| Formula | Space group | Theory | Remark | RbF–RbBr mixing energy (Fm-3m endmembers as reference) [meV atom⁻¹] |
|---|---|---|---|---|
| Rb4BrF3 | Pm-3m | PET-OMAD-S (machine-learned potential) | doubtful: the cell and its end members may not have kept one structure | 149.4 |